Simulation summary

When the calcium magnesium fluoride Ca2MgF6 (P-3m1, #164) is calculated with PBE, the electron band mass is 0.54 m_0.
We ran PBE on the gallium aluminum antimonide GaAl4Sb5 (R3m, #160) and found that its electron band mass is 0.05 m_0.
When hafnia (HfO2) (Pca21, #29) (at p = 5 GPa) is calculated with r2SCAN, the electron band mass is 1.78 m_0.
When anatase-type tin dioxide (lattice fixed to that of ZrO2) is calculated with mBJ, the electron band mass is 0.27 m_0. Measurements on unstrained SnO2 (rutile, P42/mnm) find an electron mass of 0.24 m_e.